First-principles data

Calculations on SiMe3Cl adsorbed on bare β-Si3N4(10-10) (undissociated, 0.76 molecules/nm²) with r2SCAN+rVV10 (remark: at best metastable, as a reacted form is lower in r2SCAN+rVV10) yield a length of the shortest adsorbate-to-surface Cl-Si bond of 2.25 Å, a largest Δr(Si–Cl) upon adsorption of 0.178 Å and a largest Δr(Si–C) upon adsorption of -0.027 Å.